First-principles data

crystal	symmetry	system	functional	remark	result
Ag1 Pt5 Si1(101) surface	P4/mmm	outermost layer a half-occupied layer of Pt, subsurface Pt and Pt	r²SCAN	-	work function φ 5.1 eV
As1 Te1 U1	I4/mmm	-	r²SCAN	-	minimum As–As interatomic distance 2.95 Å; shortest U–As bond length 3.02 Å; shortest U–Te bond length 3.18 Å
Al1 N1	-	substitutional carbon impurity at the nitrogen site next to a substitutional zirconium impurity at the aluminum site	HSE06	at or just beyond a band edge in HSE06	ε(2-/-) − Ev 5.86 eV; Ec − ε(2-/-) -0.26 eV
Bi2 Fe1 Gd6(10-10) surface	P-62m	outermost layer Gd, subsurface Bi	r2SCAN+rVV10	-	direction-averaged surface stress (tensile positive) 0.3 N/m
In1 La2 Rh2(100) surface	P4/mbm	outermost layer a half-occupied layer of In, subsurface Rh	r²SCAN	-	surface energy γ 1.0 J m⁻²
S3 Sn1 Sr1	Pnma	native tin interstitial, in the growth limit that most favours this defect	r2SCAN with HSE06 band edges	further charges may be stable	energy of formation for net charge +4 with the electron chemical potential at the VBM 0.06 eV; energy of formation for net charge +3 with the electron chemical potential at the VBM 0.41 eV; energy of formation for net charge +2 with the electron chemical potential at the VBM 0.82 eV; energy of formation for net charge +1 with the electron chemical potential at the VBM 2.05 eV; energy of formation for net charge 0 with the electron chemical potential at the VBM 3.46 eV
SnTa2O6	C2/c	Dy on Sn's site, in the growth that favours it most	r2SCAN with HSE06 band edges	further charges may be stable	formation energy with the Fermi level at midgap 1.03 eV
Er1 K1 O2	R-3m	erbium monovacancy, in the growth limit that most favours this defect	r2SCAN with HSE06 band edges	-	formation energy with the Fermi level at midgap 1.04 eV
Cu6 Hf2 Zr1	P6/mmm	neutral copper monovacancy, in the copper-rich limit	r²SCAN	-	ΔEf 1.5 eV
Nb2 O11 Sr1 V2	Cm	-	r²SCAN	-	E_form -2.9 eV per atom
Ca2 P2 Sr1	P-3m1	substitutional lanthanum impurity at the strontium site	r2SCAN+rVV10 with HSE06 band edges	-	unpaired electron count at charge +1 0.00; unpaired electron count at charge 0 1
Pt1 Sn1 Te1(210) surface	P2_13	outermost layer Sn, subsurface Pt	r²SCAN	-	direction-averaged surface stress (tensile positive) -0.1 N/m